Calculated properties

According to r2SCAN+U, CoSn(BO3)2 (space group R-3) has a vibrational free energy F_vib at T = 50 K of 100 meV per atom, a vibrational free energy F_vib at T = 100 K of 100 meV per atom, a vibrational free energy F_vib at T = 200 K of 94 meV per atom, a vibrational free energy F_vib at T = 298 K of 83 meV per atom, a vibrational free energy F_vib at T = 600 K of 18 meV per atom and a vibrational free energy F_vib at T = 1000 K of -118 meV per atom.
At the r2SCAN+rVV10 level, MnGeS₃ (space group P2₁/c) shows a vibrational free energy F_vib at T = 50 K of 40 meV per atom, a vibrational free energy F_vib at T = 100 K of 37 meV per atom, a vibrational free energy F_vib at T = 200 K of 20 meV per atom, a vibrational free energy F_vib at T = 298 K of -6 meV per atom, a vibrational free energy F_vib at T = 600 K of -128 meV per atom and a vibrational free energy F_vib at T = 1000 K of -348 meV per atom.
At the r2SCAN meta-GGA level, TlAgV2O6 (space group C2/c) shows a vibrational free energy F_vib at T = 50 K of 61 meV per atom, a vibrational free energy F_vib at T = 100 K of 56 meV per atom, a vibrational free energy F_vib at T = 200 K of 39 meV per atom, a vibrational free energy F_vib at T = 298 K of 14 meV per atom, a vibrational free energy F_vib at T = 600 K of -100 meV per atom and a vibrational free energy F_vib at T = 1000 K of -306 meV per atom.
At the r2SCAN meta-GGA level, SrBa₄F₁₀ (space group I4/m) shows a vibrational free energy F_vib at T = 50 K of 34 meV per atom, a vibrational free energy F_vib at T = 100 K of 31 meV per atom, a vibrational free energy F_vib at T = 200 K of 15 meV per atom, a vibrational free energy F_vib at T = 298 K of -13 meV per atom, a vibrational free energy F_vib at T = 600 K of -138 meV per atom and a vibrational free energy F_vib at T = 1000 K of -364 meV per atom.
At the r2SCAN+U level, Mn₂Ca₃Si₃O₁₂ (space group I4₁/a) shows a vibrational free energy F_vib at T = 50 K of 82 meV per atom, a vibrational free energy F_vib at T = 100 K of 81 meV per atom, a vibrational free energy F_vib at T = 200 K of 75 meV per atom, a vibrational free energy F_vib at T = 298 K of 63 meV per atom, a vibrational free energy F_vib at T = 600 K of -8 meV per atom and a vibrational free energy F_vib at T = 1000 K of -156 meV per atom.
According to r2SCAN meta-GGA, MgGe(BO3)2 (space group R-3) has a vibrational free energy F_vib at T = 50 K of 107 meV per atom, a vibrational free energy F_vib at T = 100 K of 107 meV per atom, a vibrational free energy F_vib at T = 200 K of 103 meV per atom, a vibrational free energy F_vib at T = 298 K of 94 meV per atom, a vibrational free energy F_vib at T = 600 K of 38 meV per atom and a vibrational free energy F_vib at T = 1000 K of -85 meV per atom.
According to r2SCAN+rVV10, MgCdZn2Se4 (space group I-42m) has a vibrational free energy F_vib at T = 50 K of 28 meV per atom, a vibrational free energy F_vib at T = 100 K of 23 meV per atom, a vibrational free energy F_vib at T = 200 K of 1 meV per atom, a vibrational free energy F_vib at T = 298 K of -32 meV per atom, a vibrational free energy F_vib at T = 600 K of -176 meV per atom and a vibrational free energy F_vib at T = 1000 K of -427 meV per atom.
According to r2SCAN meta-GGA, Al₂Ca₄Si₂O₁₁ (space group C2) has a vibrational free energy F_vib at T = 50 K of 79 meV per atom, a vibrational free energy F_vib at T = 100 K of 78 meV per atom, a vibrational free energy F_vib at T = 200 K of 71 meV per atom, a vibrational free energy F_vib at T = 298 K of 57 meV per atom, a vibrational free energy F_vib at T = 600 K of -19 meV per atom and a vibrational free energy F_vib at T = 1000 K of -173 meV per atom.